DFT results

formula  case  method  remark  result
*MoOCl4 → *MoCl4 + *O on NH*-precovered Mo(321), 10.8 NH* nm⁻²  1.11 nm² cell  optB88-vdW//rev-vdW-DF2  the same calculation in rev-vdW-DF2 missed its lab check on clean surfaces' barriers; the layer rearranges into a higher form than its reference, and a lower one may exist; only an estimate, as no saddle converged  Ea,app (from the gas-phase reactant) -3.22 eV
gas-phase conversion of BCl(OH)2 to B(OH)3 via protonolysis by H2O with release of HCl  -  transition-state theory with Eckart tunneling on r²SCAN-D4//ωB97X-D3(BJ)  the same calculation in ωB97M-V missed its lab check on rates  log10 rate constant (cm3 molecule-1 s-1, 100 °C, high-P limit) -18.8; log10 rate constant (cm3 molecule-1 s-1, 200 °C, high-P limit) -17.6; log10 rate constant (cm3 molecule-1 s-1, 300 °C, high-P limit) -16.8; log10 rate constant (cm3 molecule-1 s-1, 400 °C, high-P limit) -16.2